First-principles data

| formula | system | functional | remark | result |
|---|---|---|---|---|
| decomposition HCOOH* → HCO* + OH* at 1.8 (EtCp) nm⁻² precoverage on Ru(10-15) | lateral cell area: 1.69 nm² | optB88-vdW//rev-vdW-DF2 | the same calculation in rev-vdW-DF2 missed its lab check on clean surfaces' barriers; an adsorbed state may be short-lived | activation barrier from the adsorbed reactant 0.45 eV |
| the reaction Ru(C6H6)(chd)* → Ru(chd)* + C6H6* on Al-terminated RuAl(100) precovered with 22.3 Ru per nm² | 1.61 nm² cell, chd: 1,3-cyclohexadiene | r2SCAN+rVV10//rev-vdW-DF2 | the same calculation in rev-vdW-DF2 missed its lab check on clean surfaces' barriers; the surface itself rearranges; may include the slab's own magnetism; an adsorbate's ring lies on the surface, and has nearly left its metal; it may split as it lands; the saddle has no imaginary mode on a rigid slab; the program warned about an electronic state; the search may have missed a lower arrangement of the layer; an earlier saddle may be higher | activation barrier from the adsorbed reactant 0.25 eV |
| the reaction CH3CH(CH2)NCCH3* → CH3C(CH2)NCCH3* + H* on Co/Si-terminated CoSi2(110) | - | rev-vdW-DF2 | this method missed its lab check | activation barrier from the adsorbed reactant 0.91 eV |
| dissociation of adsorbed HCOOH into adsorbed HCO and OH on Rh(111) with 1.3 cyclopentadienyl (Cp) per nm² already adsorbed | lateral cell area: 1.57 nm² | r2SCAN+rVV10//rev-vdW-DF2 | the same calculation in rev-vdW-DF2 missed its lab check on clean surfaces' barriers; the slab's lower magnetic state isn't used | activation barrier from the adsorbed reactant 0.20 eV; reverse activation barrier from the separately adsorbed products 0.54 eV |
| reaction Al(iPr-amd)(CH3)* → Al(iPr-amd)* + CH3* on Al-terminated NiAl(100) | iPr-amd: N,N'-diisopropylacetamidinate | rev-vdW-DF2 | this method missed its lab check; a much lower path may exist | activation barrier from the adsorbed reactant 1.14 eV |
| the reaction ZrCpCl* → ZrCl* + (Cp)* on Al-terminated D023-ZrAl3(110) | - | rev-vdW-DF2 | this method missed its lab check; a much lower path may exist; DFT didn't follow the whole path | activation barrier from the adsorbed reactant 1.74 eV |
| *CH₃CCH → *CH₂CCH + *H over Ir(100) | - | r2SCAN+rVV10//rev-vdW-DF2 | the same calculation in rev-vdW-DF2 missed its lab check | activation barrier from the adsorbed reactant 0.57 eV; energy of the transition state relative to the gas-phase reactant -3.46 eV |
| the reaction Cu(hfac)(vtms)* → Cu(CF3C(O)CC(CF3)O)(vtms)* + H* on Al-terminated θ-CuAl2(001) precovered with 1.6 CH3CH(CH2)CH3 per nm² | 1.83 nm² cell, hfac: hexafluoroacetylacetonate, vtms: vinyltrimethylsilane, SiC5H12 | r2SCAN+rVV10//rev-vdW-DF2 | the same calculation in rev-vdW-DF2 missed its lab check on clean surfaces' barriers; the layer has a lower arrangement that the search missed | activation barrier from the adsorbed reactant 2.47 eV; energy of the transition state relative to the gas-phase reactant -1.29 eV |
| SiF₂* dissociation to SiF* + F* over Si-terminated HfSi(210) (lattice constants b < c < a) | - | RPBE//rev-vdW-DF2 | - | activation barrier from the adsorbed reactant 0.23 eV; energy of the transition state relative to the gas-phase reactant -1.12 eV |
| CH₃OH* → CH₃O* + H* on Mo(321) already carrying 3.6 × 10¹⁴ N(CH₃)₂/cm² | lateral cell area: 1.11 nm² | RPBE//rev-vdW-DF2 | the reactant is unbound in this method, so this means little | activation barrier from the adsorbed reactant 0.32 eV |
| surface reaction AlH(CH₃)₂Cl* → AlH(CH₃)Cl* + CH₃* on η2 CuAl(001) (Al/Cu termination, b < c < a setting) | - | RPBE//rev-vdW-DF2 | - | activation barrier from the adsorbed reactant 0.43 eV |
| the reaction Co(CH2CHCH2)(CO)3* → Co(CH2CHCH)(CO)3* + H* on Co/Si-terminated CoSi(100) precovered with 5.1 I per nm² | 1.56 nm² cell | RPBE//rev-vdW-DF2 | the reactant is unbound in this method, so this means little | activation barrier from the adsorbed reactant 3.90 eV |
| surface step Si₃H₈(ads) → SiH₃SiH₂(ads) + SiH₃(ads) on Ni/Si-terminated NiSi(111) with a preadsorbed PF₃ coverage of 2.6 nm⁻² | lateral cell area: 1.16 nm² | rev-vdW-DF2 | this method missed its lab check on clean surfaces' barriers; an adsorbed state may be short-lived; the layer rearranges into a higher form than its reference, and a lower one may exist; a lower path, on which other bonds change too, may exist | activation barrier from the adsorbed reactant 1.03 eV |
| reaction Hf(MeCp)(NH2)* → Hf(MeCp)* + NH2* on Hf/N-terminated HfN(100) | - | r2SCAN+rVV10//rev-vdW-DF2 | the same calculation in rev-vdW-DF2 missed its lab check | activation barrier from the adsorbed reactant 1.46 eV |
| the reaction Ni(CH2CHCH2)(Cp)* → Ni(Cp)* + CH2CHCH2* on Al-terminated Ni2Al3(10-11) | - | r2SCAN+rVV10//rev-vdW-DF2 | the same calculation in rev-vdW-DF2 missed its lab check | activation barrier from the adsorbed reactant 0.40 eV; energy of the transition state relative to the gas-phase reactant -0.87 eV |